compound	symmetry	method	calculated smallest direct gap [eV]
GaAlN2	P3m1	GW (G0W0@LDA)	4.356
Ga5AlP6	P3m1	HSE06@PBE	2.565